Relaxed structures from a DFT study of Ru on Al's site in Ga7AlAs8 (F-43m)

They can include metastable forms and reference structures, such as a clean host or a free molecule. Learned potentials proposed many of the starting structures, and made any amorphous part.

A periodic cell (Al7As64Ga56Ru, charge +1), relaxed in r2SCAN with forces of up to 0.10 eV/Å left:
128
Lattice="-11.3396 0 11.3396 0 11.3396 11.3396 -11.3396 11.3396 0" pbc="T T T"
Ga 0 0 0
Ga -2.84 2.838 0.002
Ga -5.671 5.669 0.007
Ga -8.501 8.5 0.004
As -1.416 1.417 1.416
As -4.255 4.253 1.423
As -7.086 7.086 1.422
As -9.922 9.924 1.418
Ga -2.838 0.003 2.839
Ga -0.003 2.838 2.84
Ga -11.336 8.5 2.839
Ga -8.5 11.337 2.84
As -12.761 9.917 4.246
As -9.918 12.761 4.25
As -4.255 1.42 4.255
As -7.086 4.255 4.254
As -1.423 4.253 4.255
As -9.918 7.085 4.254
As -4.255 7.084 4.255
As -7.086 9.916 4.253
Ga -5.67 0.005 5.67
Ga -11.332 5.668 5.669
Al -5.67 5.669 5.67
Ga -0.007 5.669 5.67
Ga -14.171 8.506 5.693
Ga -8.504 8.502 5.675
Al -11.34 11.338 5.675
Ga -5.67 11.33 5.669
Ga -14.176 14.175 5.675
Ga -8.505 14.172 5.694
As -7.086 1.421 7.086
As -9.917 4.253 7.086
As -4.254 4.255 7.085
As -12.746 7.089 7.087
As -7.085 7.084 7.084
As -1.422 7.085 7.086
As -15.59 9.929 7.089
As -9.924 9.923 7.085
As -4.254 9.916 7.086
As -7.089 12.747 7.088
As -12.754 12.755 7.084
As -9.929 15.59 7.09
Ga -8.502 0.003 8.502
Ga -11.338 2.839 8.5
Ga -14.171 5.695 8.507
Ga -8.503 5.675 8.503
Ga -16.987 8.507 8.508
Ga -11.333 8.51 8.511
Ga -5.675 8.502 8.504
Ga -0.004 8.501 8.501
Ga -14.168 11.345 8.511
Ga -8.511 11.33 8.511
Ga -2.84 11.338 8.499
Ga -17.004 14.175 8.503
Ga -11.347 14.167 8.511
Ga -5.695 14.172 8.505
Ga -14.176 17.004 8.504
Ga -8.507 16.987 8.507
As -9.924 1.418 9.923
As -12.761 4.248 9.919
As -7.086 4.253 9.917
As -15.593 7.087 9.931
As -9.923 7.086 9.923
As -4.254 7.085 9.919
As -18.433 9.919 9.92
As -12.756 9.922 9.924
As -7.085 9.923 9.924
As -1.418 9.924 9.922
As -15.593 12.755 9.924
As -9.923 12.755 9.923
As -4.25 12.761 9.918
As -12.755 15.594 9.925
As -7.09 15.591 9.929
As -9.919 18.431 9.919
Ga -8.501 2.838 11.338
Al -11.34 5.678 11.339
Ga -5.669 5.668 11.333
Ga -14.169 8.509 11.345
Ga -8.51 8.509 11.333
Ga -2.838 8.5 11.335
Al -17.003 11.34 11.34
Ga -11.338 11.338 11.339
Al -5.675 11.338 11.34
Ga -14.167 14.167 11.332
Ga -8.511 14.168 11.347
Al -11.341 17.004 11.341
As -7.087 7.088 12.748
As -15.589 15.59 12.75
As -9.92 4.247 12.76
As -12.756 7.086 12.755
As -15.593 9.923 12.755
As -9.923 9.921 12.757
As -4.245 9.918 12.761
As -18.43 12.761 12.762
As -12.755 12.754 12.755
As -7.085 12.755 12.754
As -9.924 15.594 12.755
As -12.762 18.432 12.763
Ga -14.176 5.675 14.176
Ga -8.509 5.694 14.17
Ga -17.003 8.503 14.175
Ga -11.346 8.508 14.169
Ga -5.693 8.507 14.17
Ga -14.168 11.331 14.167
Ga -8.51 11.346 14.168
Ga -16.985 14.172 14.175
Ga -11.332 14.167 14.166
Ga -5.675 14.175 14.177
Ga -14.173 16.986 14.174
Ga -8.504 17.004 14.175
As -9.931 7.087 15.593
As -12.756 9.923 15.593
As -7.089 9.93 15.59
As -15.591 12.747 15.591
As -9.924 12.755 15.593
As -18.385 15.639 15.635
As -12.748 15.59 15.589
As -15.64 18.383 15.639
Ga -14.175 8.502 17.003
Ga -8.509 8.507 16.987
Al -11.34 11.34 17.002
Ga -14.175 14.173 16.983
Ga -8.503 14.175 17.004
Ru -17.009 17.002 17.01
As -9.921 9.92 18.433
As -12.763 12.762 18.429
As -15.634 15.638 18.386
As -18.379 18.382 18.378

A periodic cell (Al7As64Ga56Ru, charge -2, atomic moments summing to 0.8 μB), relaxed in r2SCAN:
128
Lattice="-11.3396 0 11.3396 0 11.3396 11.3396 -11.3396 11.3396 0" pbc="T T T"
Ga -2.823 2.821 0
Ga -8.511 8.512 -0.001
Ga -11.34 11.335 0.007
As -1.416 1.413 1.428
As -4.248 4.251 1.411
As -7.084 7.086 1.412
As -9.923 9.921 1.426
Ga -8.51 5.676 2.833
Ga -8.511 11.347 2.834
As -1.409 4.256 4.25
As -4.254 1.413 4.252
As -7.088 4.255 4.253
As -9.933 7.088 4.257
As -4.253 7.088 4.251
As -12.758 9.926 4.261
As -7.086 9.929 4.255
As -9.926 12.754 4.258
Ga -2.831 2.835 5.664
Al -5.671 5.672 5.669
Ga -8.51 8.51 5.668
Al -11.341 11.341 5.66
As -7.089 1.414 7.086
As -9.932 4.251 7.093
As -4.254 4.256 7.085
As -12.777 7.083 7.093
As -7.09 7.088 7.087
As -1.41 7.09 7.083
As -15.598 9.905 7.088
As -9.927 9.93 7.086
As -4.251 9.929 7.089
As -12.754 12.758 7.083
As -7.079 12.78 7.085
As -9.898 15.6 7.082
Ga -11.344 2.824 8.518
Ga -5.675 2.836 8.507
Ga -8.512 5.671 8.509
Ga -2.833 5.678 8.504
Ga -11.348 8.498 8.493
Ga -5.671 8.51 8.506
Ga -19.848 11.335 8.514
Ga -14.186 11.337 8.49
Ga -2.828 11.341 8.519
Ga -8.492 11.352 8.489
Ga -11.328 14.189 8.487
Ga -11.334 19.849 8.514
As -9.921 1.414 9.93
As -12.746 4.248 9.939
As -7.092 4.255 9.928
As -15.589 7.084 9.901
As -9.93 7.09 9.927
As -4.257 7.09 9.927
As -18.427 9.932 9.935
As -12.76 9.925 9.916
As -7.087 9.931 9.924
As -1.418 9.918 9.931
As -4.251 12.748 9.937
As -15.596 12.756 9.922
As -9.917 12.764 9.915
As -12.752 15.598 9.919
As -7.079 15.597 9.898
As -9.929 18.427 9.933
Al -11.335 5.659 11.345
Ga -14.183 8.496 11.328
Ga -8.497 8.5 11.34
Al -17.018 11.343 11.342
Ga -11.34 11.346 11.333
Al -5.659 11.336 11.345
Ga -19.848 14.168 11.349
Ga -14.185 14.188 11.338
Ga -8.49 14.188 11.327
Al -11.344 17.02 11.344
Ga -17.014 17.012 11.356
Ga -14.173 19.846 11.352
As -9.925 4.252 12.757
As -12.751 7.089 12.75
As -7.092 7.089 12.772
As -15.591 9.927 12.752
As -9.921 9.927 12.753
As -4.258 9.923 12.762
As -18.429 12.75 12.755
As -12.76 12.763 12.754
As -7.086 12.755 12.753
As -15.595 15.593 12.768
As -9.924 15.594 12.753
As -12.758 18.425 12.761
Ga -14.169 5.671 14.168
Ga -17.011 8.511 14.171
Ga -11.33 8.499 14.178
Ga -14.183 11.348 14.181
Ga -8.495 11.334 14.182
Ga -22.669 14.167 14.173
Ga -17.042 14.192 14.191
Ga -11.348 14.186 14.184
Ga -5.667 14.174 14.17
Ga -19.817 16.971 14.196
Ga -14.202 17.037 14.201
Ga -16.98 19.812 14.203
Ga -11.351 19.85 14.175
Ga -14.171 22.669 14.175
As -9.9 7.09 15.588
As -12.751 9.928 15.59
As -7.089 9.904 15.595
As -15.59 12.773 15.594
As -9.926 12.754 15.593
As -18.358 15.645 15.635
As -12.775 15.589 15.599
As -15.646 18.362 15.651
Ga -14.172 8.511 17.008
Al -11.336 11.336 17.022
Ga -17.006 11.358 17.011
Ga -19.808 14.205 16.97
Ga -8.511 14.175 17.011
Ga -22.656 17.013 17.003
Ru -17.008 17.007 17.017
Ga -11.36 17.007 17.015
Ga -14.205 19.814 16.982
Ga -17.011 22.661 17.008
Ga -14.187 14.182 17.052
Ga -19.822 19.822 17.051
As -9.925 9.926 18.429
As -12.746 12.742 18.436
As -15.628 15.64 18.365
As -18.381 18.392 18.39
Ga -16.961 14.199 19.817
Ga -14.19 16.962 19.827
Ga -19.822 17.053 19.824
Ga -17.05 19.827 19.83
Ga -17.003 17.008 22.659

A periodic cell (Al7As64Ga56Ru, atomic moments summing to 0.7 μB), relaxed in r2SCAN:
128
Lattice="-11.3396 0 11.3396 0 11.3396 11.3396 -11.3396 11.3396 0" pbc="T T T"
Ga -2.83 2.826 0.008
Ga -5.667 5.668 0.005
As -1.417 1.404 1.425
As -4.25 4.248 1.421
As -7.085 7.088 1.42
As -9.923 9.918 1.417
Ga -8.504 5.669 2.837
Ga -2.836 5.673 2.836
Ga -5.67 8.507 2.839
Ga -8.506 11.341 2.834
Ga -11.341 14.17 2.835
As -4.256 1.412 4.253
As -7.087 4.252 4.255
As -1.419 4.252 4.251
As -9.923 7.087 4.256
As -4.254 7.087 4.255
As -12.761 9.913 4.255
As -7.086 9.928 4.256
As -9.926 12.753 4.25
Ga -2.838 2.833 5.669
Ga -11.34 5.67 5.675
Al -5.671 5.67 5.669
Ga -8.503 8.506 5.672
Ga -2.838 8.507 5.669
Al -11.342 11.336 5.672
As -7.088 1.411 7.085
As -9.921 4.248 7.09
As -4.256 4.253 7.084
As -12.754 7.085 7.096
As -7.085 7.086 7.086
As -1.417 7.089 7.086
As -15.59 9.922 7.09
As -9.917 9.93 7.084
As -4.251 9.928 7.09
As -12.758 12.755 7.082
As -7.078 12.778 7.083
As -9.931 15.591 7.09
Ga -11.336 2.828 8.509
Ga -5.67 2.832 8.501
Ga -14.156 5.664 8.526
Ga -8.507 5.674 8.504
Ga -2.837 5.67 8.502
Ga -11.335 8.513 8.501
Ga -5.672 8.508 8.503
Ga -14.173 11.34 8.506
Ga -2.83 11.339 8.511
Ga -8.499 11.353 8.495
Ga -11.347 14.171 8.507
As -9.914 1.405 9.921
As -12.744 4.243 9.939
As -7.089 4.252 9.918
As -15.586 7.082 9.929
As -9.927 7.091 9.921
As -4.256 7.088 9.92
As -18.419 9.904 9.912
As -12.759 9.92 9.926
As -7.087 9.933 9.915
As -1.415 9.914 9.925
As -4.247 12.748 9.935
As -15.597 12.753 9.922
As -9.919 12.762 9.921
As -12.758 15.597 9.922
As -7.085 15.59 9.928
As -9.912 18.42 9.914
Ga -8.504 2.833 11.338
Al -11.338 5.674 11.341
Ga -5.675 5.672 11.337
Ga -14.18 8.51 11.349
Ga -8.507 8.516 11.326
Al -17.01 11.336 11.338
Ga -11.342 11.345 11.336
Al -5.672 11.334 11.344
Ga -14.174 14.171 11.333
Ga -8.505 14.175 11.347
Al -11.34 17.007 11.34
Ga -14.177 19.84 11.344
Ga -8.503 19.84 11.336
Ga -11.338 22.675 11.339
As -9.932 4.246 12.748
As -7.1 7.092 12.744
As -15.592 15.592 12.748
As -12.757 7.089 12.757
As -15.596 9.932 12.765
As -9.928 9.925 12.752
As -4.255 9.914 12.76
As -18.426 12.761 12.761
As -12.76 12.758 12.759
As -7.086 12.753 12.757
As -9.925 15.595 12.76
As -12.767 18.421 12.766
Ga -8.521 5.672 14.155
Ga -11.35 8.514 14.176
Ga -8.51 11.341 14.171
Ga -14.186 11.356 14.185
Ga -17.017 14.203 14.184
Ga -11.341 14.175 14.177
Ga -5.672 14.172 14.176
Ga -14.198 17.004 14.193
Ga -17.021 19.831 14.176
Ga -11.344 19.84 14.177
Ga -14.178 22.667 14.18
As -9.931 7.087 15.58
As -12.765 9.933 15.594
As -7.091 9.921 15.585
As -15.603 12.782 15.604
As -9.926 12.754 15.593
As -12.759 15.594 15.596
As -18.431 15.658 15.617
As -15.657 18.396 15.647
Ga -11.341 5.671 17.006
Ga -17.009 11.349 17.013
Al -11.335 11.334 17.009
Ga -19.847 14.187 17.009
Ga -14.182 14.195 17.026
Ga -8.505 14.171 17.007
Ru -16.985 16.961 16.997
Ga -19.826 19.818 16.994
Ga -14.185 19.83 17.02
Ga -17.012 22.67 17.007
As -18.356 18.353 18.347
As -9.911 9.905 18.419
As -12.755 12.755 18.429
As -15.608 15.641 18.44
Ga -19.824 16.997 19.825
Ga -22.672 19.84 19.843
Ga -16.997 19.815 19.823
Ga -19.839 22.664 19.84
Ga -16.998 14.18 19.855

A periodic cell (Al3As32Ga28Ru, charge +1), relaxed in HSE06:
64
Lattice="0 11.3396 0 -11.3396 0 0 0 0 11.3396" pbc="T T T"
Al -0.007 5.683 0.006
Ga -2.827 8.509 0.005
Al -5.654 11.329 0.005
As -7.08 1.425 1.417
As -1.413 1.416 1.413
As -9.91 4.255 1.415
As -4.243 4.253 1.401
As -7.084 7.091 1.4
As -1.435 7.083 1.434
As -9.92 9.923 1.413
As -4.253 9.902 1.433
Ga -8.504 0.009 2.826
Ga -11.326 2.831 2.826
Ga -5.63 2.838 2.827
Ga -2.848 5.645 2.848
Ga -8.499 5.705 2.826
Ga -5.691 8.488 2.846
Ga -0.005 8.508 2.827
Ga -2.827 11.33 2.826
As -4.248 1.407 4.247
As -1.401 4.252 4.243
As -9.929 7.087 4.247
As -7.082 9.935 4.244
As -9.916 1.419 4.255
As -7.042 4.294 4.281
As -4.328 7.01 4.329
As -1.434 9.902 4.252
Ga -2.828 2.838 5.629
Ga -8.498 8.508 5.629
Ga -5.669 0.003 5.668
Ga -8.503 2.834 5.682
Ru -5.696 5.639 5.692
Ga -11.333 5.666 5.668
Ga -2.846 8.488 5.692
Al -0.007 11.328 5.654
As -4.283 4.297 7.039
As -7.037 7.053 7.037
As -7.085 1.417 7.084
As -1.418 1.426 7.08
As -9.92 4.252 7.085
As -1.4 7.09 7.083
As -9.91 9.919 7.08
As -4.245 9.934 7.082
Ga -8.501 0.002 8.501
Ga -2.827 0.009 8.504
Ga -11.334 2.834 8.5
Ga -5.683 2.835 8.501
Ga -8.5 5.654 8.5
Ga -2.828 5.706 8.498
Ga -11.326 8.51 8.504
Ga -5.63 8.508 8.498
As -9.919 1.417 9.918
As -4.255 1.42 9.915
As -7.085 4.252 9.919
As -1.417 4.255 9.909
As -9.916 7.08 9.915
As -4.248 7.088 9.929
As -7.081 9.918 9.909
As -1.413 9.923 9.919
Ga -11.335 0.001 11.335
Ga -8.501 2.834 11.333
Ga -2.826 2.831 11.326
Ga -5.669 5.666 11.333
Ga -8.506 8.509 11.326

A periodic cell (Al3As32Ga28Ru, charge -1), relaxed in HSE06 with forces of up to 0.20 eV/Å left:
64
Lattice="0 11.3396 0 -11.3396 0 0 0 0 11.3396" pbc="T T T"
Ga -8.503 2.833 0.016
Ga -2.844 2.837 0
Ga -5.677 5.659 0
Ga -8.498 8.492 0.001
As -7.075 1.426 1.436
As -1.415 1.423 1.416
As -9.91 4.261 1.437
As -4.255 4.254 1.432
As -7.081 7.08 1.432
As -1.386 7.1 1.386
As -9.913 9.921 1.415
As -4.235 9.949 1.387
Ga -2.834 0.009 2.834
Ga -0.001 2.838 2.845
Ga -2.805 5.695 2.802
Ga -11.327 8.501 2.834
Ga -5.641 8.53 2.803
Ga -8.497 11.333 2.845
Ga -5.691 2.888 2.899
Ga -8.448 5.645 2.9
As -9.929 1.405 4.249
As -4.164 7.171 4.155
As -1.39 9.946 4.236
As -4.259 1.421 4.257
As -1.435 4.255 4.255
As -9.916 7.077 4.257
As -7.081 9.9 4.256
As -7.016 4.32 4.445
Ru -5.552 5.786 5.562
Ga -2.81 8.526 5.638
Al -11.334 0.002 5.664
Ga -8.506 2.83 5.663
Ga -2.901 2.887 5.69
Ga 0 5.658 5.675
Ga -8.45 8.434 5.691
Ga -5.677 11.335 5.675
As -4.448 4.311 7.025
As -7.026 6.888 7.026
As -7.096 1.413 7.095
As -1.437 1.427 7.074
As -9.923 4.24 7.096
As -1.435 7.078 7.079
As -9.909 9.899 7.074
As -4.259 9.9 7.079
Ga -2.902 5.645 8.449
Ga -5.691 8.433 8.45
Ga -5.666 2.823 8.512
Ga -0.015 2.833 8.501
Ga -8.514 5.671 8.514
Ga -0.004 8.492 8.495
Ga -8.503 11.322 8.501
Ga -2.844 11.331 8.495
As -9.92 1.416 9.92
As -4.247 1.402 9.93
As -7.098 4.238 9.925
As -1.437 4.261 9.907
As -9.934 7.09 9.931
As -4.258 7.077 9.917
As -7.075 9.899 9.907
As -1.415 9.92 9.913
Ga -11.337 -0.001 11.337
Al -5.665 0.002 11.332
Al -11.333 5.671 11.332
Ga -2.834 8.502 11.327

A periodic cell (Al3As32Ga28Ru, charge -2, net moment 1 μB), relaxed in HSE06:
64
Lattice="0 11.3396 0 -11.3396 0 0 0 0 11.3396" pbc="T T T"
Ga -2.842 2.836 0.004
Ga -8.482 2.853 0.004
Ga -8.5 8.494 0.005
As -7.067 1.432 1.427
As -1.415 1.419 1.422
As -9.904 4.269 1.427
As -4.254 4.252 1.437
As -7.083 7.082 1.436
As -1.401 7.089 1.388
As -9.917 9.921 1.422
As -4.247 9.935 1.387
Ga -8.493 0.002 2.839
Ga -11.333 2.842 2.84
Ga -2.822 5.702 2.832
Ga -11.338 8.494 2.831
Ga -5.634 8.514 2.832
Ga -2.841 11.337 2.831
Ga -5.697 2.888 2.91
Ga -8.448 5.639 2.909
As -9.928 1.407 4.249
As -4.201 7.136 4.191
As -1.397 9.938 4.239
As -4.247 1.417 4.257
As -1.431 4.242 4.256
As -9.918 7.089 4.258
As -7.093 9.904 4.257
As -7.012 4.324 4.423
Ga -8.493 2.843 5.65
Ru -5.571 5.764 5.588
Ga -2.828 8.508 5.63
Al -11.336 0 5.659
Ga -2.858 2.844 5.717
Ga -0.001 5.66 5.669
Ga -8.491 8.477 5.717
Ga -5.676 11.335 5.669
As -4.374 4.263 6.988
As -7.073 6.961 6.988
As -7.089 1.42 7.093
As -1.405 1.402 7.088
As -9.916 4.247 7.093
As -1.435 7.076 7.082
As -9.933 9.931 7.088
As -4.26 9.9 7.081
Ga -2.9 5.611 8.435
Ga -5.725 8.436 8.435
Ga -5.625 2.837 8.485
Ga -0.002 2.838 8.504
Ga -8.499 5.711 8.485
Ga -0.008 8.492 8.501
Ga -8.498 11.334 8.504
Ga -2.844 11.328 8.501
As -9.909 1.426 9.93
As -4.246 1.399 9.937
As -7.083 4.253 9.894
As -1.429 4.26 9.914
As -9.937 7.089 9.937
As -4.268 7.068 9.892
As -7.076 9.906 9.914
As -1.421 9.915 9.922
Ga -11.335 0.001 11.337
Al -5.664 0 11.335
Al -11.336 5.672 11.335
Ga -5.676 5.66 11.338
Ga -2.849 8.486 11.32

A periodic cell (Al3As32Ga28Ru, charge -3, net moment 2 μB), relaxed in HSE06:
64
Lattice="0 11.3396 0 -11.3396 0 0 0 0 11.3396" pbc="T T T"
Ga -2.842 2.836 0.004
Ga -8.5 8.494 0.005
As -7.082 1.408 1.406
As -1.422 1.414 1.422
As -4.26 4.245 1.437
As -9.927 4.254 1.405
As -7.091 7.074 1.436
As -1.401 7.085 1.401
As -9.923 9.913 1.422
As -4.25 9.935 1.401
Ga -2.847 0.002 2.846
Ga -0.006 2.837 2.842
Ga -2.843 5.705 2.841
Ga -11.335 8.488 2.847
Ga -5.632 8.494 2.84
Ga -8.5 11.329 2.841
Ga -5.737 2.87 2.883
Ga -8.465 5.598 2.883
As -9.937 1.398 4.242
As -4.214 7.123 4.21
As -1.401 9.935 4.25
As -4.258 1.433 4.258
As -1.438 4.245 4.26
As -9.902 7.077 4.258
As -7.091 9.898 4.261
As -7.015 4.321 4.361
Ga -8.477 2.859 5.604
Ru -5.576 5.759 5.578
Ga -2.842 8.493 5.628
Ga -2.884 2.87 5.738
Ga 0 5.663 5.672
Ga -8.465 8.452 5.738
Al -11.336 11.338 5.657
Ga -5.673 11.336 5.673
As -4.363 4.319 7.018
As -7.016 6.973 7.017
As -7.081 1.444 7.08
As -1.405 1.408 7.081
As -9.893 4.256 7.08
As -1.438 7.075 7.09
As -9.927 9.931 7.081
As -4.26 9.897 7.09
Ga -8.489 0.006 8.488
Ga -11.33 2.847 8.487
Ga -5.606 2.857 8.478
Ga -2.883 5.598 8.465
Ga -8.479 5.731 8.477
Ga -5.737 8.453 8.465
Ga -0.006 8.494 8.498
Ga -2.842 11.33 8.498
As -9.916 1.421 9.915
As -4.243 1.397 9.937
As -7.081 4.255 9.892
As -1.404 4.254 9.927
As -9.938 7.093 9.937
As -4.258 7.078 9.901
As -7.082 9.931 9.927
As -1.424 9.912 9.921
Ga -8.488 2.847 11.33
Al -11.337 5.678 11.337
Ga -5.673 5.663 11.338
Ga -2.848 8.488 11.335
Ga -11.338 11.338 11.335
Al -5.658 11.338 11.336

A periodic cell (Al3As32Ga28Ru, charge -2, net moment 3 μB), relaxed in HSE06:
64
Lattice="0 11.3396 0 -11.3396 0 0 0 0 11.3396" pbc="T T T"
Al -0.002 5.673 0
Al -5.663 11.334 0.001
As -7.083 1.411 1.399
As -1.419 1.421 1.42
As -4.25 4.25 1.426
As -9.925 4.253 1.399
As -7.086 7.085 1.426
As -1.411 7.081 1.41
As -9.916 9.917 1.419
As -4.255 9.925 1.41
Ga -8.495 0 2.838
Ga -11.334 2.841 2.838
Ga -5.708 2.851 2.849
Ga -8.485 5.627 2.849
Ga -11.338 8.497 2.838
Ga -2.839 11.337 2.838
Ga -2.857 5.711 2.855
Ga -5.625 8.479 2.855
As -4.251 1.428 4.25
As -1.428 4.251 4.249
As -7.085 9.908 4.25
As -9.932 1.403 4.253
As -7.062 4.274 4.272
As -9.908 7.085 4.25
As -4.281 7.056 4.281
As -1.41 9.925 4.254
Ga -8.483 2.853 5.619
Ga -2.856 8.479 5.625
Ga -2.849 2.851 5.707
Ga -11.338 5.669 5.665
Ru -5.672 5.663 5.671
Ga -8.485 8.487 5.708
Ga -5.666 11.336 5.665
Al -0.001 11.335 5.662
As -7.076 1.436 7.075
As -1.4 1.411 7.082
As -9.9 4.26 7.076
As -4.272 4.274 7.06
As -7.061 7.064 7.06
As -1.426 7.085 7.084
As -9.925 9.936 7.082
As -4.25 9.909 7.084
Ga -8.49 0.012 8.489
Ga -2.838 0.001 8.495
Ga -11.323 2.845 8.489
Ga -5.62 2.854 8.481
Ga -2.85 5.628 8.484
Ga -8.482 5.717 8.481
Ga -11.335 8.497 8.495
Ga -5.708 8.486 8.484
As -9.918 1.417 9.918
As -4.255 1.404 9.931
As -7.077 4.26 9.9
As -1.4 4.253 9.923
As -9.932 7.081 9.932
As -4.251 7.086 9.908
As -7.083 9.936 9.923
As -1.419 9.916 9.915
Ga -8.49 2.846 11.323
Ga -2.838 2.84 11.334
Ga -5.666 5.67 11.338
Ga -8.496 8.498 11.334
Ga -2.839 8.497 11.338
Ga 0 11.337 11.338

A periodic cell (Al3As32Ga28Ru, charge +1), relaxed in DD-RSH-CAM:
64
Lattice="0 11.3396 0 -11.3396 0 0 0 0 11.3396" pbc="T T T"
Al -0.008 5.683 0.007
Ga -2.827 8.508 0.004
Al -5.653 11.328 0.006
As -7.078 1.423 1.414
As -1.414 1.416 1.413
As -9.912 4.258 1.412
As -4.243 4.254 1.401
As -7.082 7.092 1.401
As -1.433 7.081 1.432
As -9.92 9.922 1.413
As -4.255 9.903 1.431
Ga -8.504 0.008 2.827
Ga -11.327 2.832 2.826
Ga -5.63 2.838 2.827
Ga -8.498 5.705 2.827
Ga -5.688 8.485 2.85
Ga -0.005 8.508 2.827
Ga -2.828 11.33 2.827
Ga -2.851 5.649 2.851
As -4.248 1.407 4.248
As -1.402 4.254 4.242
As -9.929 7.087 4.248
As -7.081 9.934 4.243
As -9.918 1.417 4.258
As -7.037 4.299 4.283
As -4.338 7 4.338
As -1.432 9.903 4.254
Ga -2.829 2.839 5.629
Ga -8.497 8.508 5.629
Ga -5.669 0.003 5.669
Ga -8.501 2.836 5.681
Ru -5.701 5.634 5.697
Ga -11.333 5.667 5.668
Ga -2.849 8.485 5.688
Al -0.008 11.328 5.653
As -4.285 4.302 7.034
As -7.033 7.051 7.032
As -7.084 1.418 7.083
As -1.415 1.424 7.077
As -9.919 4.253 7.084
As -1.401 7.091 7.082
As -9.912 9.922 7.077
As -4.244 9.933 7.08
Ga -8.501 0.004 8.501
Ga -2.827 0.009 8.503
Ga -11.332 2.835 8.5
Ga -5.681 2.837 8.499
Ga -8.498 5.656 8.498
Ga -2.828 5.706 8.498
Ga -11.327 8.509 8.504
Ga -5.629 8.508 8.497
As -9.92 1.416 9.918
As -4.258 1.418 9.917
As -7.084 4.253 9.918
As -1.414 4.258 9.911
As -9.918 7.077 9.917
As -4.249 7.087 9.929
As -7.078 9.921 9.912
As -1.413 9.923 9.919
Ga -11.336 0 11.335
Ga -8.501 2.834 11.331
Ga -2.827 2.832 11.326
Ga -5.669 5.667 11.333
Ga -8.505 8.508 11.327

A periodic cell (Al3As32Ga28Ru, charge -1), relaxed in DD-RSH-CAM:
64
Lattice="0 11.3396 0 -11.3396 0 0 0 0 11.3396" pbc="T T T"
Ga -8.508 2.828 0.02
Ga -2.845 2.837 0
Ga -5.676 5.66 0
Ga -8.499 8.49 0
Ga 0 11.335 -0.001
As -7.071 1.424 1.437
As -1.414 1.425 1.415
As -9.912 4.265 1.437
As -4.255 4.254 1.431
As -7.082 7.081 1.431
As -1.381 7.093 1.381
As -9.911 9.922 1.415
As -4.243 9.954 1.381
Ga -2.831 0.005 2.831
Ga -0.001 2.838 2.847
Ga -2.805 5.695 2.802
Ga -11.331 8.505 2.831
Ga -5.641 8.53 2.803
Ga -8.497 11.334 2.847
Ga -5.687 2.885 2.9
Ga -8.451 5.649 2.9
As -4.168 7.167 4.158
As -1.384 9.952 4.244
As -9.922 1.413 4.257
As -4.254 1.412 4.254
As -1.435 4.255 4.255
As -9.924 7.081 4.254
As -7.081 9.9 4.256
As -7.014 4.322 4.434
Ru -5.558 5.779 5.566
Ga -2.81 8.526 5.637
Al -11.328 0.008 5.665
Ga -8.5 2.836 5.67
Ga -2.903 2.885 5.688
Ga -0.002 5.66 5.675
Ga -8.451 8.432 5.688
Ga -5.676 11.334 5.675
As -4.439 4.314 7.023
As -7.023 6.896 7.024
As -7.099 1.404 7.099
As -1.437 1.424 7.069
As -9.932 4.236 7.099
As -1.435 7.079 7.08
As -9.912 9.899 7.069
As -4.256 9.9 7.079
Ga -5.672 2.829 8.507
Ga -0.02 2.828 8.506
Ga -2.902 5.648 8.452
Ga -8.508 5.664 8.508
Ga -5.688 8.434 8.451
Ga -0.003 8.489 8.496
Ga -8.508 11.316 8.506
Ga -2.847 11.333 8.496
As -9.924 1.412 9.923
As -4.255 1.409 9.924
As -7.101 4.235 9.932
As -1.436 4.265 9.91
As -9.927 7.08 9.925
As -4.254 7.082 9.924
As -7.071 9.899 9.91
As -1.415 9.921 9.91
Al -5.666 0.007 11.328
Al -11.328 5.669 11.328
Ga -2.831 8.505 11.33

A periodic cell (Al3As32Ga28Ru, charge -2, net moment 1 μB), relaxed in DD-RSH-CAM:
64
Lattice="0 11.3396 0 -11.3396 0 0 0 0 11.3396" pbc="T T T"
Ga -2.842 2.837 0.004
Ga -8.482 2.854 0.003
Ga -8.499 8.494 0.005
As -7.064 1.431 1.426
As -1.415 1.42 1.421
As -9.905 4.271 1.425
As -4.255 4.252 1.436
As -7.084 7.081 1.435
As -1.399 7.087 1.385
As -9.917 9.921 1.422
As -4.249 9.937 1.385
Ga -8.492 0.002 2.84
Ga -11.333 2.844 2.84
Ga -2.82 5.7 2.831
Ga -11.338 8.493 2.832
Ga -5.636 8.516 2.831
Ga -2.842 11.338 2.832
Ga -5.696 2.886 2.909
Ga -8.45 5.639 2.908
As -4.201 7.136 4.188
As -1.395 9.941 4.241
As -9.93 1.405 4.252
As -4.246 1.418 4.258
As -1.432 4.241 4.259
As -9.918 7.09 4.259
As -7.095 9.903 4.259
As -7.013 4.323 4.415
Ga -8.492 2.845 5.649
Ru -5.57 5.765 5.581
Ga -2.828 8.508 5.63
Al -11.336 0 5.659
Ga -2.859 2.844 5.721
Ga -0.001 5.66 5.669
Ga -8.491 8.477 5.722
Ga -5.676 11.335 5.67
As -4.374 4.265 6.989
As -7.07 6.961 6.989
As -7.088 1.422 7.094
As -1.401 1.4 7.086
As -9.915 4.248 7.094
As -1.437 7.074 7.083
As -9.936 9.935 7.086
As -4.261 9.898 7.082
Ga -2.9 5.607 8.436
Ga -5.729 8.436 8.435
Ga -5.622 2.837 8.486
Ga -0.001 2.838 8.504
Ga -8.499 5.714 8.486
Ga -0.008 8.491 8.5
Ga -8.497 11.335 8.504
Ga -2.845 11.327 8.499
As -9.909 1.426 9.93
As -4.25 1.395 9.941
As -7.083 4.253 9.891
As -1.425 4.263 9.917
As -9.94 7.085 9.941
As -4.268 7.068 9.888
As -7.073 9.911 9.918
As -1.421 9.914 9.921
Ga -11.335 0.001 11.337
Al -5.666 -0.001 11.338
Al -11.336 5.67 11.338
Ga -5.676 5.66 11.336
Ga -2.851 8.484 11.318
